Simulation summary

Within r2SCAN, Na2InBS4 (space group I-4) is found to have an electron density of states mass of 0.36 m_e, an effective density of conduction states at 300 K of 5.4e+18 per cm³, a distance to the next conduction band of 0.94 eV, a hole mass of 0.77 m_e, a hole density of states mass of 0.77 m_e and an effective density of valence states at 300 K of 1.7e+19 per cm³.

Within r2SCAN, PuRh2Au (space group P4/mmm) is found to have a nearest neighbours (Pu–Rh) of 2.87 Å and a nearest neighbours (Rh–Au) of 2.87 Å.

Within r2SCAN, YbPdSb (space group Pnma) is found to have a unscreened plasma energy of free electrons of 2.84 eV, a least unscreened plasma energy over polarisations of 2.42 eV, a lowest plasmon of 13.62 eV, a sunlight absorbed by an opaque piece of 56 %, a daylight through a 10 nm film of 38 % and a width of hyperbolic range of 0.00 eV.

Within r²SCAN+U, Pr4V5Si4O22 (space group P-1) is found to have a mean Bader basin volume (Pr) of 16.6 Å³, a mean Bader basin volume (V) of 7.6 Å³, a mean Bader basin volume (Si) of 2.7 Å³ and a mean Bader basin volume (O) of 13.5 Å³.